Simulation summary

Calculations on defect-spinel Al2S3 with DFT-r2SCAN yield a total magnetic moment per atom of 0.0 Bohr magnetons per atom.
With DFT-r2SCAN, we obtain for Al3O6Pt7 [R-3m, #166] a V/N of 12 Å³ per atom.
With DFT-r2SCAN, we obtain for the (11-20) face of GaO2Pd [P63/mmc, #194] a surface formation energy of 1.4 J/m².
With DFT-r2SCAN, we obtain for Hf4CN3 [R-3m] an ωp,mid/ωp,max (principal values) of 1, a flat-surface solar absorptance of 20 %, a visible light transmittance of a film 10 nm thick of 73 %, a localized surface plasmon resonance quality factor −ε1/ε2 at 532 nm of 3.07, a power reflection coefficient at 532 nm of 79 % and a reflectance contrast between polarisations at 532 nm of 1 points.